First-principles data

gaseous OsO (name: osmium monoxide) was studied in PBE0-D3(BJ)//ωB97X-D3(BJ) (remark: a ground state's spin is unsure; lacks the spin-orbit correction), where its electronic energy of the triplet relative to the singlet equals 0.03 eV and its electronic energy of the quintet relative to the singlet equals -0.13 eV. Within RPBE//r2SCAN+rVV10, the reaction HCl(g) → HCl(surface, split or whole) on amorphous HfO2 with 0.8 HCl nm⁻² adsorbed on the clean surface (surface unit cell of 1.20 nm²) (remark: not checked against measurements; one patch of a glass that a learned potential made) is found to have a mean reaction energy (from zero up to this coverage) of -1.83 eV. the reaction Ti(CH3)(Cp)* → Ti(CH3)* + (Cp)* on Al-terminated Al3Ti(110) was studied in harmonic transition-state theory on optB88-vdW//rev-vdW-DF2 (remark: the same calculation in rev-vdW-DF2 missed its lab check on barriers; the saddle has no imaginary mode on a rigid slab; a much lower path may exist; DFT didn't follow the whole path), where its log10 of the forward rate constant in s⁻¹ (200 °C) equals -3.6, its log10 of the forward rate constant in s⁻¹ (300 °C) equals -0.4, its log10 of the forward rate constant in s⁻¹ (400 °C) equals 1.9 and its log10 of the backward rate constant in s⁻¹ (300 °C, per site at unit coverages) equals 9.5. Within HSE06, LaRh2Ge2 [I4/mmm] (after r2SCAN structural relaxation) is found to have a product ρλ of resistivity and mean free path (constant mean free path, along a) of 28.4 ×10⁻¹⁶ Ω m², a product ρλ of resistivity and mean free path (constant mean free path, along c) of 10.9 ×10⁻¹⁶ Ω m² and a product ρλ of resistivity and mean free path (constant mean free path, from the conductivity's mean over directions) of 18.5 ×10⁻¹⁶ Ω m². Within r2SCAN+rVV10, a gain peak (mostly the antisymmetric deformation of CH3 bonded to N; the lower in wavenumber of 2 such) in the infrared difference spectrum (after less before, reacting groups only, field normal to the surface, 20 cm-1 line width) of the step N-H* + SiMe3(NMe2) → N-SiMe2(NMe2)* + CH4 on β-Si3N4(0001) functionalized with NH2 at 6.0/nm² and NH at 6.0/nm² (1.5 nm² supercell) (remark: not checked against measurements; the product may have lower forms) is found to have an infrared intensity gained (per cell, as that of one line of the same height) of 6.0 km/mol. Within scalar-relativistic r2SCAN, an isolated pair of neutral Ga and W atoms (lowest electronic state found) is found to have an energy of the next electron configuration found above the lowest (0.6 Å apart) of 0.46 eV, an energy of the next electron configuration found above the lowest (0.8 Å apart) of 0.17 eV, an energy of the next electron configuration found above the lowest (0.9 Å apart) of 0.53 eV, an energy of the next electron configuration found above the lowest (1 Å apart) of 0.65 eV, an energy of the next electron configuration found above the lowest (1.1 Å apart) of 0.01 eV and an energy of the next electron configuration found above the lowest (1.2 Å apart) of 0.65 eV. The reaction O-H* + SnCl4 → O-SnCl3* + HCl on amorphous Si2N2O substrate exposing 1.7 NH2, 3.4 OH and 3.4 NH sites per square nanometer (1.18 nm² supercell, gas pressure 10 Pa) was studied in transition-state theory on optB88-vdW//r2SCAN+rVV10 (remark: r2SCAN+rVV10 missed its lab check on sticking probabilities; its edge-sharing tetrahedra may be unusually reactive; one patch of a glass that a learned potential made; the slab has a lower form; with estimated vibrations), where its log10 of the net rate per site in s⁻¹, ignoring competing reactions (150 °C) equals 3.0, its log10 of the net rate per site in s⁻¹, ignoring competing reactions (250 °C) equals 2.2, its log10 of the net rate per site in s⁻¹, ignoring competing reactions (350 °C) equals 1.6 and its log10 of the net rate per site in s⁻¹, ignoring competing reactions (450 °C) equals 1.1. Within PBEsol on rescaled r2SCAN geometries, an extra N atom in amorphous Ta2N (in one cell, at the highest saddle of the easiest endless path, with nearby atoms Ta 2.00, Ta 2.03, Ta 2.18, Ta 2.22, Ta 2.54 Å away, without zero-point energy) (remark: not checked against measurements; exchange with the host's own atoms wasn't searched, and may be easier; for H in metallic glasses such barriers are mostly above the measured ones; a learned potential made the glass) is found to have an activation energy of permeation (per atom, from N2 gas) of -0.59 eV and an activation energy of diffusion of 2.15 eV.